DFT results

| crystal | space group | functional | remark | K/G | longitudinal sound velocity [km/s] | speed of sound (transverse waves) [km/s] | average sound velocity [km/s] | Debye characteristic temperature [K] | amorphous limit of the lattice thermal conductivity [W m-1 K-1] |
|---|---|---|---|---|---|---|---|---|---|
| La-Ni-Ag-Ga compound La2Ni3AgGa4 | No. 115 | DFT (r2SCAN) | metallic, and in good metals electrons carry most of the heat | 4.71 | 4.12 | 1.68 | 1.90 | 215 | 0.60 |